## AuAl2 (Fm-3m), anti-site disordering, S_LRO = 0.00, versus 1 for the ordered crystal and 0 for random site occupancy
PBEsol results
remark: the lattice partly rebuilt itself on relaxing; a cell changed shape, which a film might not allow; not fully relaxed
density of states at the Fermi level: 0.31 states/(eV atom)
energy above the perfect crystal: 0.274 eV/atom

## ScAl (Pm-3m), free-standing [111] NW (diameter 1 nm), 24 atoms per unit cell, composition Al12Sc12
RPBE on rescaled r2SCAN geometries results
remark: partly reconstructed from the ideal cut
density of states at the Fermi level: 0.726 states/(eV atom)

## NbSi2 (P6_222), self-supporting film (orientation (10-11), thickness 1.13 nm), 29-layer slab, Si-terminated on both sides, outermost Si–Si interlayer spacing 0.67 Å before relaxation
PBEsol on rescaled r2SCAN geometries results
remark: partly reconstructed from the ideal cut
density of states at the Fermi level: 0.345 states/(eV atom)

## Mo (Im-3m), free-standing [110] NW (diameter 0.42 nm), 4 atoms per unit cell
r²SCAN results
density of states at the Fermi level: 0.841 states/(eV atom)

## Al (Fm-3m), random distribution of Br on the Al sublattice, concentration of 2.9 per 100 host sites
PBEsol results
remark: many defects may have changed form on relaxing
density of states at the Fermi level: 0.41 states/(eV atom)

## Ir (Fm-3m), self-supporting film (orientation (111), thickness 3.11 nm), thickness: 14 atomic layers, adsorbate: F (ordered, top side only), coverage: 7.8 atoms/nm²
r²SCAN results
density of states at the Fermi level (per atom of the conductor): 0.991 states/(eV atom)

## VSi2 (P6_222), random distribution of interstitial oxygen, c = 3.2/100 per lattice site, FM starting guess
r2SCAN on PBEsol geometries results
remark: the interstitials may not be on their most stable site; this functional tends to overestimate metals' moments
density of states at the Fermi level: 0.48 states/(eV atom)

## W (Im-3m), randomly placed Ir atoms on W sites, 3.0 per 100 lattice sites
LDA on PBEsol geometries results
density of states at the Fermi level: 0.59 states/(eV atom)

## Ru (P6_3/mmc), random distribution of Ge on the Ru sublattice, concentration of 6.2 per 100 host sites
r2SCAN on PBEsol geometries results
density of states at the Fermi level: 0.77 states/(eV atom)

## CoAl (Pm-3m), randomly placed interstitial O atoms, 2.8 per 100 lattice sites, begun with parallel moments
r2SCAN on PBEsol geometries results
remark: the interstitials may not be on their most stable site; this functional tends to overestimate metals' moments
density of states at the Fermi level: 0.27 states/(eV atom)

## Al3Hf (I4/mmm), self-supporting film (orientation (112), thickness 3.05 nm), D022-type, 13 atomic planes
r²SCAN results
density of states at the Fermi level: 0.336 states/(eV atom)

## Al3Zr (I4/mmm), free-standing [110] NW (diameter 0.79 nm), D0₂₃ structure, 16 atoms per repeat unit, composition Al12Zr4
PBEsol + non-self-consistent spin-orbit coupling on rescaled r2SCAN geometries results
remark: run without spin, though it may be magnetic
density of states at the Fermi level: 0.665 states/(eV atom)

## Co (Fm-3m), self-supporting film (orientation (100), thickness 2.94 nm), 17-layer slab
RPBE on rescaled PBEsol geometries results
remark: a lower magnetic state may have been missed
density of states at the Fermi level: 1.21 states/(eV atom)

## Al2Sc (Fd-3m), free-standing [110] NW (diameter 1.19 nm), 33 atoms per unit cell, composition Al22Sc11
PBEsol on rescaled r2SCAN geometries results
density of states at the Fermi level: 0.901 states/(eV atom)

## MoSi2 (I4/mmm), random distribution of Mo on the Si sublattice, starting from ferromagnetic order, with defects on 18% of silicon positions, or 12.2 out of 100 sites in the crystal
LDA on PBEsol geometries results
remark: run without spin, though such a defect may be magnetic; a cell changed shape, which a film might not allow; relaxed without spin
density of states at the Fermi level: 0.37 states/(eV atom)

## Cu2Al3 (P-3m1), free-standing [10-10] NW (diameter 0.99 nm), 38 atoms per unit cell, composition Al22Cu16
PBEsol on rescaled r2SCAN geometries results
remark: run without spin, though it may be magnetic
density of states at the Fermi level: 0.671 states/(eV atom)